Simulation summary

Task: estimate the r²SCAN+rVV10 result for CsDy2LiS4 (space group Cmcm, No. 63).
Answer: distance to the next valence band 0.00 eV

Task: estimate the r²SCAN+rVV10 result for C16H14N2O3S (space group P-1, No. 2).
Answer: distance to the next valence band 0.14 eV